DFT results

With GGA-PBE, we obtain for Zn2CdMgO4 (R3m) (ε_biax = +1.5% in the (0001) plane) an electron effective mass of 0.15 m_e.
With DFT-LDA, we obtain for a 2D sheet of antimony sulfide an electron effective mass of 0.19 m_e.
With PBEsol+D3(BJ), we obtain for SnSiGe2O8 (P2/m) (+1.12% shear strain between [001] and [010]) (remark: doubtful: the differences between the cells may be largely numerical noise or rounding) an electron effective mass of 0.24 m_e.
Calculations on MgZnSe2 (P3m1) with GGA-PBEsol yield an electron effective mass of 0.13 m_e.